With DFT-r2SCAN, we obtain for Zr2B2S in P63/mmc a phonon-limited resistivity at 300 K of 11.1 μΩ cm.
Calculations on thorium hexaboride (ThB6) in Pm-3m with DFT-r2SCAN yield a phonon-limited resistivity at 300 K of 6.7 μΩ cm.
With DFT-PBEsol, we obtain for indium monobismuthide (InBi) in P4/nmm a phonon-limited resistivity at 300 K of 26.4 μΩ cm. Experiment gives InBi (P4/nmm) a resistivity of 100 μΩ cm.
With DFT-r2SCAN, we obtain for RbRhAs in P4/nmm a phonon-limited resistivity at 300 K of 31.8 μΩ cm.
With DFT-r2SCAN, we obtain for Th3Be2Si3H in P-62m a phonon-limited resistivity at 300 K of 64.5 μΩ cm.
With DFT-PBEsol, we obtain for BaPt3Al2 intermetallic in P6/mmm a phonon-limited resistivity at 300 K of 15.6 μΩ cm.
Calculations on Ti3Ir2Ga3 intermetallic in P-62m with DFT-PBEsol yield a phonon-limited resistivity at 300 K of 76.9 μΩ cm.
With DFT-PBEsol, we obtain for ThBiAs in P4/nmm a phonon-limited resistivity at 300 K of 14.8 μΩ cm.
Calculations on Ti4RhAg intermetallic in P4/mmm with DFT-r2SCAN yield a phonon-limited resistivity at 300 K of 24.3 μΩ cm.
Calculations on the yttrium aluminum germanide YAl2Ge2 in P-3m1 with DFT-PBEsol yield a phonon-limited resistivity at 300 K of 16.6 μΩ cm.
With DFT-PBEsol, we obtain for Pd3CdTlPb intermetallic in P-6m2 a phonon-limited resistivity at 300 K of 13.3 μΩ cm.
Calculations on Sc2RuPd intermetallic in Fm-3m with DFT-r2SCAN yield a phonon-limited resistivity at 300 K of 5.0 μΩ cm.
Calculations on CsCaAuHg3 intermetallic in P3m1 with DFT-PBEsol yield a phonon-limited resistivity at 300 K of 41.5 μΩ cm.
Calculations on D022 TiAl3 in I4/mmm with DFT-r2SCAN yield a phonon-limited resistivity at 300 K of 9.6 μΩ cm. Measurements on TiAl3 (I4/mmm) find a resistivity of 20 μΩ cm (film, approximate value).
Calculations on Cu6AlSn in Pmm2 with DFT-r2SCAN yield a phonon-limited resistivity at 300 K of 5.6 μΩ cm.
With DFT-r2SCAN, we obtain for ordered Ga0.75Al0.25 in Cm a phonon-limited resistivity at 300 K of 16.4 μΩ cm.